Formula; Symmetry; Case; Method; Result; lab value
trigonal lanthanum sesquisulfide; P-3m1, trigonal; -; r2SCAN; calculated band gap Eg 2.6 eV; La2S3 (phase not stated): band gap = 2.77 eV
monoclinic Cd4 Mg2 S1 Se4 Te1; C2/m, monoclinic; -2.25% biaxial strain in the (001) plane, other dimensions held; SevenNet-l3i5 (machine-learned potential); "E_strained − E_unstrained 10.56 meV atom⁻¹; average in-plane stress (tensile positive) -3.390 GPa"; -
CaZn2P2; P-3m1; +3% uniaxial strain along [11-20]; PBEsol; "E_strained − E_unstrained 7.018 meV atom⁻¹; uniaxial stress (+ tensile, − compressive) 3.985 GPa"; -
trigonal Al1 In2 P3; P-3m1, trigonal; -3% biaxial strain in the (0001) plane; r2SCAN; "ab-plane electron-phonon resistivity at room temperature 44.20 μΩ·cm; phonon resistivity ρph parallel to c at room temperature 57.08 μΩ·cm; dimensionless electron–phonon coupling λel-ph 1.006; electron mean free path (EMFP) at room temperature 3.104 nm"; -